DFT results

CaZnCoF6 in P-31c by r2SCAN+U and HSE06 → highest infrared-active longitudinal optical mode frequency 504 cm^-1
PbReO4Cl in Pmn21 by r²SCAN → highest infrared-active longitudinal optical mode frequency 1007 cm^-1
GeS2 in P42/nmc by r2SCAN and r2SCAN+rVV10 → highest infrared-active longitudinal optical mode frequency 464 cm^-1
orthoferrite TmFeO3 by r2SCAN+U and HSE06 → highest infrared-active longitudinal optical mode frequency 680 cm^-1